OH-terminated m-ZrO2(-111) (4.5 bridging OH nm⁻²), surface Zr atom (bonded to 6 O, and to Cl of the adsorbate; 1.7 Å below the adsorbate-free surface's top heavy atom; one of 2 alike) beside intact adsorbed Si2Cl6, surface coverage 0.75 nm⁻² by PBEsol ΔSCF on r2SCAN+rVV10 geometries (remark: its lab check passed, but had no case like this; partly dissociated, with a bond stretched by over 18%; a bond of the surface opens; less sure for a transition metal in a compound) → Zr 3d5/2 BE shift from the substrate signal 0.15 eV